crystal & case & theory & remark & enthalpy change from the free reactants at 298 K [kJ/mol] \\
\hline
the product complex of the gas-phase ligand exchange Co(CH2CHCH2)(CO)3 + SiH2I2 → CoI(CO)3 + SiH2ICH2CHCH2 & singlet & PW6B95-D3(BJ)//ωB97X-D3(BJ) & not checked against measurements & -29.3 \\
the product complex of the gas-phase reaction Si(CH3)2(N(CH3)2)2 + Si(OH)3(Si(OH)3) → Si(CH3)2(N(CH3)2)(Si(OH)3) + Si(OH)3(N(CH3)2) & singlet; second reactant: a molecular model of an oxygen vacancy, which is an Si-Si bond; surface modeled: silica & ωB97M-V//ωB97X-D3(BJ) & not checked against measurements & -85.3 \\
product complex of the gas-phase ligand exchange NiCl2 + Al(N(CH3)2)3 → Ni(N(CH3)2)Cl + Al(N(CH3)2)2Cl & multiplicity = 3 & PBE0-D3(BJ)//ωB97X-D3(BJ) (ωB97X-V for some structures) & not checked against measurements & -244.7 \\
reactant complex of the gas-phase abstraction TaH3Cp2 + CH3 → TaH2Cp2 + CH4 & 2S+1 = 2 & r2SCAN-D4//ωB97X-D3(BJ) & not checked against measurements; strong spin-orbit coupling is left out & -4.8 \\
intermediate of the gas-phase reaction Hf(CH3O)(MeCp)2(CH3) + SiH(NH2)3 → HfH(MeCp)2(CH3) + Si(NH2)3(OCH3) & singlet, with both the old and the new bonds; second reactant: a molecular model of a hydride on nitride; surface modeled: silicon nitride & ωB97M-V//ωB97X-D3(BJ) & not checked against measurements & 6.7 \\
reactant-side complex in the gas-phase protolytic ligand exchange ScBr3 + CH3C(O)OH → Sc(CH3C(O)O)Br2 + HBr & spin-zero state & PBE0-D3(BJ)//ωB97X-D3(BJ) & not checked against measurements & -166.6 \\
reactant complex of the gas-phase protolysis Ti(N(CH3)2)4 + CH3CH(CH3)OH → Ti(CH3CH(CH3)O)(N(CH3)2)3 + HN(CH3)2 & spin-zero state & r2SCAN-D4//ωB97X-D3(BJ) & not checked against measurements & -29.9 \\
reactant complex of the gas-phase ligand exchange Rh(EtCp)(cod) + AlH3 → RhH(cod) + AlH2(EtCp) & singlet; cod: 1,5-cyclooctadiene & ωB97M-V//ωB97X-D3(BJ) & not checked against measurements & -53.8 \\
reactant complex of the gas-phase ligand exchange Ti(CH3)2Cp2 + AlH3 → TiH(CH3)2Cp + AlH2Cp & spin-zero state & r2SCAN-D4//ωB97X-D3(BJ) & not checked against measurements & -48.5 \\
reactant complex of the gas-phase addition WO2Cl2 + SiCl(CH3)3 → WO(Si(CH3)3(O))Cl3 & spin-zero state & r2SCAN-D4//ωB97X-D3(BJ) & not checked against measurements & -17.8 \\
the reactant complex of the gas-phase reaction MoOCl4 + SiH3OSiOSiH3 → MoO(SiCl(OSiH3)2)Cl3 & singlet; second reactant: a molecular model of a twofold Si, which is a silylene; surface modeled: silica & PW6B95-D3(BJ)//ωB97X-D3(BJ) & not checked against measurements & -55.5 \\
the reactant complex of the gas-phase ligand exchange IrCl3 + Al(C2H5)3 → Ir(C2H5)Cl2 + Al(C2H5)2Cl & triplet & PBE0-D3(BJ)//ωB97X-D3(BJ) & not checked against measurements; strong spin-orbit coupling is left out & -104.1 \\
prereaction complex for the ligand exchange Ta(CH3)3Cl2(g) + Ga(CH3)3(g) → Ta(CH3)4Cl(g) + Ga(CH3)2Cl(g) & spin-zero state & ωB97M-V//ωB97X-D3(BJ) & not checked against measurements & 11.6 \\
ligand-exchange intermediate for IrCl3(g) + SiH(CH3)3(g) → IrHCl2(g) + SiCl(CH3)3(g) & triplet, whose only reacting bonds are the old Ir-Cl and the new Ir-H & PW6B95-D3(BJ)//ωB97X-D3(BJ) & not checked against measurements; a run didn't converge; strong spin-orbit coupling is left out & -129.6 \\
reactant complex of the gas-phase ligand exchange Zr(N(CH3)2)4 + SiH2Cl2 → Zr(N(CH3)2)3Cl + SiH2ClN(CH3)2 & spin-zero state & PBE0-D3(BJ)//ωB97X-D3(BJ) & not checked against measurements & -47.2 \\
prereaction complex for the ligand exchange RuF5(g) + Al(CH3)2Cl(g) → RuClF4(g) + Al(CH3)2F(g) & quartet PES & r2SCAN-D4//ωB97X-D3(BJ) & not checked against measurements & -109.5 \\
intermediate of the gas-phase protolysis Ru(CH3)Cp(CO)2 + CH3CH2OH → Ru(CH3CH2O)Cp(CO)2 + CH4 & singlet, in which the incoming O or N is bound to a CO's carbon, off the path & r2SCAN-D4//ωB97X-D3(BJ) & not checked against measurements & 48.8 \\
reactant complex of the gas-phase protolysis MoH2(EtCp)2 + HCOOH → MoH(EtCp)2(HCOO) + H2 & spin-zero state & PW6B95-D3(BJ)//ωB97X-D3(BJ) & not checked against measurements & -38.2 \\
ligand-exchange intermediate for SnCl2(g) + Ga(CH3)3(g) → Sn(CH3)Cl(g) + Ga(CH3)2Cl(g) & in the singlet state, with the new bonds and those yet to be cleaved & ωB97M-V//ωB97X-D3(BJ) & not checked against measurements & -50.8 \\
intermediate of the gas-phase silylation Pt(acac)2 + SiHCl3 → Pt(SiCl3)(acac) + Hacac & singlet, whose only reacting bonds are the old Pt-O and the new Pt-Si; Hacac: acetylacetone (enol), acac: acetylacetonate & PBE0-D3(BJ)//ωB97X-D3(BJ) & not checked against measurements & -64.1 \\
product complex of the gas-phase protolysis Nb((CH3)3CN)(N(CH3)2)3 + CH3OH → Nb((CH3)3CN)(N(CH3)2)2(CH3O) + HN(CH3)2 & spin-zero state & PBE0-D3(BJ)//ωB97X-D3(BJ) & not checked against measurements & -98.7 \\
reactant complex of the gas-phase oxidative addition Rh(hfac)(CO) + HCl → RhH(hfac)Cl(CO) & singlet; hfac: hexafluoroacetylacetonate & PW6B95-D3(BJ)//ωB97X-D3(BJ) & not checked against measurements & -82.7 \\
reactant complex for gas-phase abstraction from YCl3 by CH3 to give YCl2 and CH3Cl & 2S+1 = 2 & ωB97M-V//ωB97X-D3(BJ) & not checked against measurements & -49.7 \\
the reactant complex of the gas-phase protolysis WH2Cp2 + CH3CH2OH → WH2(CH3CH2O)Cp + CpH & singlet & PBE0-D3(BJ)//ωB97X-D3(BJ) & not checked against measurements & -31.8 \\